{"formula": "rhombohedral Mg2AsI", "sg": "R3m, #160", "xc": "PBE+D3(BJ)", "lowest zone-centre optic mode frequency (negative when imaginary) [cm-1]": 40.49}
{"formula": "trigonal YYbAl2O6", "sg": "P-3m1, #164", "xc": "DFT-PBEsol", "lowest zone-centre optic mode frequency (negative when imaginary) [cm-1]": 96.58, "mean high-frequency relative permittivity": 3.811, "n_avg (long-wavelength limit, mean over directions)": 1.952, "refractive index difference ne − no": -0.046}
{"formula": "hexagonal PbSrPt2O6", "sg": "P-6m2, #187", "xc": "MACE-MPA-0 (machine-learned potential)", "lowest zone-centre optic mode frequency (negative when imaginary) [cm-1]": -144.2}
{"formula": "cubic KPbCl3", "xc": "DFT-PBEsol", "lowest zone-centre optic mode frequency (negative when imaginary) [cm-1]": -69.08}
{"formula": "Na4SrSe2F2", "sg": "P4/mmm", "xc": "PET-MAD-S 1.6+D3(BJ) (machine-learned potential)", "lowest zone-centre optic mode frequency (negative when imaginary) [cm-1]": -26.19}
{"formula": "tetragonal SnCuPF", "sg": "P4/mmm, #123", "xc": "DFT-r2SCAN", "lowest zone-centre optic mode frequency (negative when imaginary) [cm-1]": -51.07}
{"formula": "TaTe2", "case": "sheet", "xc": "DFT-r2SCAN", "lowest zone-centre optic mode frequency (negative when imaginary) [cm-1]": 97.78}
{"formula": "hexagonal ordered Hg0.5Zn0.5Se", "sg": "P6_3mc, #186", "xc": "Stillinger-Weber (force field)", "lowest zone-centre optic mode frequency (negative when imaginary) [cm-1]": 31.12}
{"formula": "ThAl2C", "sg": "R-3m", "xc": "DFT-PBEsol", "remark": "doubtful: it relaxed to a cell whose proportions differ from the given one's by over 8%", "lowest zone-centre optic mode frequency (negative when imaginary) [cm-1]": -260.2}
{"formula": "Na3As", "sg": "Fm-3m", "xc": "optB88-vdW", "lowest zone-centre optic mode frequency (negative when imaginary) [cm-1]": 95.34}
{"formula": "ScAlGa2O6", "sg": "R3", "xc": "MACE-MPA-0 (machine-learned potential)", "lowest zone-centre optic mode frequency (negative when imaginary) [cm-1]": 161.1}
{"formula": "tetragonal ZrS2", "sg": "P4_2/nmc, #137", "xc": "DFT-PBEsol", "lowest zone-centre optic mode frequency (negative when imaginary) [cm-1]": -47.79}
{"formula": "tetragonal TaRhIr2", "sg": "P4/mmm, #123", "xc": "SevenNet-0 (machine-learned potential)", "lowest zone-centre optic mode frequency (negative when imaginary) [cm-1]": 48.32}
{"formula": "B2NAs", "sg": "P-6m2", "case": "on the lattice of B2NP", "xc": "rev-vdW-DF2", "lowest zone-centre optic mode frequency (negative when imaginary) [cm-1]": -414.4}
{"formula": "cubic BaF2", "case": "under biaxial strain of -3% in the (110) plane, other dimensions fixed", "measured": "unstrained BaF2 (Fm-3m): electronic permittivity 2.16", "xc": "DFT-PBE", "lowest zone-centre optic mode frequency (negative when imaginary) [cm-1]": 193.2, "mean high-frequency relative permittivity": 2.374}
{"formula": "monoclinic ordered Ge0.25Si0.75", "sg": "P2/m, #10", "case": "-2.4% (100) biaxial strain", "xc": "GFN1-xTB (tight binding)", "lowest zone-centre optic mode frequency (negative when imaginary) [cm-1]": 65.42}
{"formula": "orthorhombic HfSi", "sg": "Cmmm, #65", "case": "with the lattice vectors of TiSi", "xc": "DFT-PBE", "lowest zone-centre optic mode frequency (negative when imaginary) [cm-1]": 166.7}
{"formula": "trigonal ordered Mg0.5Zn0.5Te", "sg": "P3m1, #156", "xc": "DFT-PBEsol", "lowest zone-centre optic mode frequency (negative when imaginary) [cm-1]": 20.50, "mean high-frequency relative permittivity": 7.213, "n_avg (long-wavelength limit, mean over directions)": 2.686}
{"formula": "monoclinic SbPN2Cl4", "sg": "Cm, #8", "xc": "PET-OMat-S+D3(BJ) (machine-learned potential)", "lowest zone-centre optic mode frequency (negative when imaginary) [cm-1]": 34.96}
{"formula": "rhombohedral Bi2Te3", "sg": "R-3m, #166", "case": "-0.8% (0001) biaxial strain", "xc": "DFT (LDA)", "lowest zone-centre optic mode frequency (negative when imaginary) [cm-1]": 43.51}
{"formula": "tetragonal FeCo2Pd", "sg": "P4/mmm, #123", "xc": "EAM (force field)", "lowest zone-centre optic mode frequency (negative when imaginary) [cm-1]": 157.5}
{"formula": "tetragonal Li2Ge5", "sg": "P4/mbm, #127", "xc": "PET-OMAD-S (machine-learned potential)", "lowest zone-centre optic mode frequency (negative when imaginary) [cm-1]": 27.80}
{"formula": "cubic LiAg2Pb", "sg": "Fm-3m, #225", "case": "with the lattice vectors of LiAg2Sn", "xc": "PET-MAD-S 1.6 (machine-learned potential)", "lowest zone-centre optic mode frequency (negative when imaginary) [cm-1]": 87.56}
{"formula": "LiZnN", "sg": "F-43m", "xc": "vdW-DF-C09", "lowest zone-centre optic mode frequency (negative when imaginary) [cm-1]": 397.6}